DFT results

* a-InGaZnO4 cooled at a rate of 3 × 10¹² K/s, In atom (bonded to 6 O; 3.79 Å from the defect) at an O vacancy (charge 0; the missing O was bonded to 2 Ga and 1 Zn; nearest metals Zn at 1.4 Å, Ga at 1.6 Å, Ga at 2.6 Å, Ga at 3.2 Å and Zn at 3.5 Å): r²SCAN (remark: such values missed their lab check, which had only other elements; a learned potential made the glass) ¹¹⁵In C_Q 167 MHz, asymmetry parameter η of the electric field gradient tensor 0.07